Calculated properties

| Compound | Symmetry | System | Functional | Remark | Result | experiment |
|---|---|---|---|---|---|---|
| Mg3Ta6O11 | P-3m1 | (0001) surface, ending in half a plane of Mg over Mg and 3 O | r2SCAN | - | direction-averaged surface stress (tensile positive) -1.3 N/m | - |
| Mg2TeSe | Cm, monoclinic | Mg self-interstitial (Mg(i)), in the growth that favours it most | r²SCAN+rVV10 with HSE06 band edges | further charges may be stable | ΔHf (EF = E_VBM + Eg/2) 0.75 eV | - |
| Ca2Sb2S5 | P21/c | S on Sb's site, site 4e at 0.38 0.66 0.95 | r²SCAN+rVV10 with HSE06 band edges | - | number of unpaired spins in charge state +1 0.00; number of unpaired spins in charge state 0 1; number of unpaired spins in charge state -1 0.00 | - |
| ZnY2Se4 spinel | - | Y self-interstitial (Y(i)), in the growth that favours it most | r²SCAN+rVV10 with HSE06 band edges | further charges may be stable | ΔHf (EF = E_VBM + Eg/2) -0.97 eV | - |
| zinc-blende AlAs | - | N(i) migration, q=0, unpaired electrons: 1 | CCSD(T) embedded in RPA+ | The program warned of lost_moment | three-dimensional diffusion barrier 1.75 eV | - |
| half-Heusler MgNiSb | F-43m | Mg and Sb on each other's sites, charge: 0 | r2SCAN | - | formation energy of a pair of neighbouring anti-site defects 2.07 eV | - |
| Cu2Ba3Cs2Sb2S10 | C2/m, monoclinic | F-for-S substitution (F(S)), site 8j at 0.17 0.26 0.23, in the growth that favours it most | r²SCAN+rVV10 with HSE06 band edges | - | E_form at the VBM (q = +1) 0.56 eV; E_form at the VBM (q = -1) 2.28 eV; E_form at the VBM (q = -2) 3.87 eV; E_form at the VBM (q = -3) 5.59 eV | - |
| SnGaPt2 | P21/m, monoclinic | (001) face, outermost layer Ga, subsurface 2 Pt | r2SCAN | - | workfunction 4.59 eV | - |
| cubic GaAs | - | pair made of a Ga vacancy defect and a Si-for-As substitution (Vac(Ga)–Si(As)) | r2SCAN | Si_As–v_Ga(0) can rearrange into a lower defect; Si_As–v_Ga can rearrange into a lower defect | E(0/2−) - E_VBM 0.29 eV | - |
| cubic ZnSe | - | As-for-Se substitution (As(Se)) | r²SCAN with HSE06 band edges | further charges may be stable | E(0/−) - E_VBM 0.75 eV; E_CBM - E(0/−) 1.67 eV | ZnSe (F-43m): defect level above the valence band = 0.7 eV (for As, acceptor, Se site) |
| Sn3Te2S | Immm, orthorhombic | (101) face, outermost layer Sn, subsurface Te | r²SCAN+rVV10 | - | shift of the outer Sn atoms toward the vacuum, relative to the slab midplane -0.29 Å | - |
| GaIn3P4 | P-43m, cubic | antisite P on the Ga sublattice (P(Ga)) | r²SCAN with HSE06 band edges | - | full width at half maximum of the emission band at 300 K for hole capture at charge +1 0.26 eV | - |
| MnMgSe2 | P-4m2, tetragonal | (001) face, outermost layer half a layer of Mn, subsurface Se, from the bulk band edges | r²SCAN+rVV10 | - | E_vac − E_VBM 5.78 eV | - |
| ilmenite-type SnMgO3 | - | N-for-O substitution (N(O)) | r²SCAN with HSE06 band edges | - | E(3+/2+) - E_VBM 1.19 eV; E_CBM - E(3+/2+) 3.32 eV; E(0/−) - E_VBM 2.84 eV; E_CBM - E(0/−) 1.68 eV | - |
| LaTmO3 | Pnma | (001) surface, ending in 2 O over O, from the bulk band edges | HSE06 | 4f levels left out | electron affinity -0.13 eV | - |
| ScAsS3 | Pnma, orthorhombic | antisite S on the As sublattice (S(As)), in the growth that favours it most | r²SCAN+rVV10 with HSE06 band edges | - | ΔHf (EF = E_VBM + Eg/2) 1.02 eV | - |
| Sc2BaTe4 | Pnma, orthorhombic | H in an interstitial position (H(i)), in the growth that favours it most | r²SCAN+rVV10 with HSE06 band edges | - | ΔHf (EF = E_VBM + Eg/2) 1.90 eV | - |
| Pd4B | C2/c, monoclinic | (010) face, outermost layer 2 Pd, subsurface B | r2SCAN | - | γ_surf 1.60 J/m² | - |
| W0.85Hf0.15Se2 | P63/mmc, hexagonal | substitutionally disordered alloy | r²SCAN+rVV10 | - | formation enthalpy -0.68 eV per atom | - |
| Cr2ThB6 | Immm, orthorhombic | (011) face, outermost layer B, subsurface Th and, on the other side, outermost layer CrB, subsurface B | r2SCAN | - | average surface energy of the two slab faces 2.98 J/m²; average tensile surface stress (τ11 + τ22)/2 1.2 N/m | - |
| V2IrB2 | Pnnm | dilute Al solute | r2SCAN | it replaces Ir; with a chemical potential of -0.35 eV for the replaced atom | ΔH_sol (elemental solute reference) -0.22 eV | - |
| Zn2Ge3O8 | C2/m, monoclinic | (111) face, outermost layer O, subsurface GeO | r2SCAN | - | filled surface-state position with respect to the VB maximum 0.14 eV; direction-averaged surface stress (tensile positive) -0.3 N/m | - |
| Hf2Ba3O7 | I4/mmm, tetragonal | - | r²SCAN with HSE06 band edges | - | p-type pinning energy E_pin(p) − E_VBM 0.83 eV; n-type pinning energy below the conduction band minimum 0.00 eV | - |
| ZnMg4Se5 | R3m, rhombohedral | Mg vacancy defect (Vac(Mg)), site 3a at 0 0 0.4 | HSE06 | - | E(−/2−) - E_VBM 1.39 eV; E_CBM - E(−/2−) 1.66 eV | - |